Ni3Zn4Mg24SrO32 in I4/mmm, tetragonal / r2SCAN+U / bulk modulus 168 GPa
Os3NbTa4 in Pmmm, orthorhombic / r²SCAN / cell volume per atom 16 Å3/atom
Pd5GeSb in P4/mmm, tetragonal / r2SCAN+rVV10 / G-modulus 52 GPa / E 142 GPa
GaTi3N in Pm-3m, cubic / r²SCAN / net magnetic moment μ 0.0 μB per atom
AgBaTeF in P4/nmm, tetragonal / HSE06 with spin-orbit coupling where it matters, at 300 K / hole density-of-states effective mass (HSE06) 1.05 m_e
Li2FeTiO4 in Cm / r2SCAN+U / ΔEf -2.5 eV/atom
TiCd3Hg8Te12 in P1, triclinic / r2SCAN+rVV10 / net magnetic moment μ 0.0 μB per atom
pyrite-type MgSe2 / r2SCAN+rVV10 (remark: without LO-TO splitting) / highest phonon wavenumber at q = 0 (without LO–TO splitting) 273 cm-1
Ga3Co4Ge (110) surface in Im-3m, cubic, slab: large / r²SCAN / r²SCAN ΔE_ads(C) 2.582 eV / r²SCAN adsorption energy of CH3 0.80 eV / E_ads(C) − E_ads(CH3) (r²SCAN) 1.78 eV
Pt2Ca2Ge (11-1) surface in C2/c, monoclinic / LDA / workfunction 3.4 eV
YNbN2 in Pnma, (110) surface / r²SCAN / workfunction 3.1 eV
Ba3W2O9 in R-3c / HSE06, of the electrons alone, at long wavelengths / birefringence 0.038 / n 1.922
ZnAgB4C16N16 (10-1) surface in C2/m, monoclinic / r2SCAN+rVV10 / surface energy per unit area 0.2 J m⁻²
In4La in Imma, orthorhombic / r2SCAN+rVV10 / volumetric mass density 7.58 g/cc / energy above the lowest-energy combination of other phases 2 meV/atom / energy of cohesion 3.45 eV/atom / DOS at the Fermi level 0.42 per eV per atom
MoCa3O6 in R-3, rhombohedral / r2SCAN+rVV10 / electron density-of-states effective mass 4.85 m_e / hole DOS mass 14.37 m_e / smallest vertical gap to the next band up among states near the conduction band edge 0.09 eV / effective electron mass mn* in the direction of lowest mass 2.25 m_e / heaviest principal electron mass 2.79 m_e / energy separation between the CBM and the opposite-spin conduction band edge 0.00 eV
InRbO2 in R-3m, rhombohedral / r2SCAN+rVV10 / volumetric mass density 6.30 g/cc / energy above the lowest-energy combination of other phases -73 meV/atom / energy of cohesion 4.11 eV/atom
ZnLa4Se3 in I4/mmm, tetragonal / r2SCAN+rVV10 / bulk modulus 67 GPa
GaNiHf4 (211) surface in P4/mcc, tetragonal, spin polarisation off / PBEsol / workfunction 4.2 eV
ordered Mg0.5Zn0.5S (010) surface in Pna21, orthorhombic / r2SCAN+rVV10 / electron affinity Eea calculated with a semilocal XC functional 3.11 eV / E_vac − E_VBM (semilocal DFT) 6.58 eV
Al3TaZr4 in I4/mcm, tetragonal / r2SCAN, from the Fermi surface / average unscreened plasma frequency 1.65 eV
Nb3FeSe10 in Pm, monoclinic / r2SCAN+rVV10 / volumetric mass density 6.13 g/cc / energy above the lowest-energy combination of other phases 33 meV/atom / energy of cohesion 4.43 eV/atom / DOS at the Fermi level 0.15 per eV per atom; vs experimental value: Nb3FeSe10 (P21/m): density = 6.15 g/cm³
LuRhGe in Pnma / r2SCAN+rVV10 / net magnetic moment μ 0.0 μB per atom
Mo7Sc16AgO48 in Fmmm, orthorhombic / r²SCAN / G-modulus 86 GPa / E 224 GPa
V2ScO6 in P1, triclinic / r2SCAN+U / G-modulus 45 GPa / E 115 GPa